DFT results

## Ag2AsSe3 (Imm2), (010) surface, 6.0 Å film
PET-MAD-S 1.6 (machine-learned potential) results
surface energy: 0.22 J/m2